Computed values

* NbCo6Al5 (Cmmm), (010) facet, 18.3 Å slab: DFT (r2SCAN) electronic DOS in a window of about ±0.2 eV centered on the Fermi energy 0.431 states/eV per atom, spin polarization P close to the Fermi level 38.35 %, highest spin magnetic moment among all atomic sites 0.855 μB